1. Hf₂Si₂O₅N₂ in the amorphous state, reaction Hf-O + H2 → Hf-H + H-O of one molecule with one Hf-O bond, one representative bond, d(Hf–O) = 2.11 Å, attacked Hf bound to 4 O + 2 N, leaving O to 1 Si + 2 Hf, angles to the bond at O = 97°, 100°: rev-vdW-DF2 on r2SCAN+rVV10 geometries (remark: barely checked against measurements; a learned potential made the glass; other bonds change too; probably about 0.2 eV too low, to judge by coupled cluster on molecules; the search is unsure in glasses with a metal) energy of the activated complex relative to the free gas and the bare glass 2.48 eV
2. GeSe in the amorphous state, reaction Ge-Se + H2 → Ge-H + H-Se of one molecule with one Ge-Se bond, for a single 2.48 Å bond selected for its low transition-state energy, attacked Ge coordinated by 2 Se and 2 Ge, leaving Se by 2 Ge, Ge–Se–Ge angle 86°: rev-vdW-DF2 on r2SCAN+rVV10 geometries (remark: barely checked against measurements; a learned potential made the glass; probably about 0.2 eV too low, to judge by coupled cluster on molecules) energy of the activated complex relative to the free gas and the bare glass 0.98 eV, Ea (from the molecule's lowest state next to the bond) 0.94 eV